## tetragonal Zr$_2$SiGeO$_8$ in I-4m2, tetragonal
SevenNet-0 (machine-learned potential) results
volume: 11.8 Å³ per atom

## orthorhombic GaAl$_2$PAs$_2$ in Immm, orthorhombic
DFT (PBEsol) results
volume: 17.6 Å³ per atom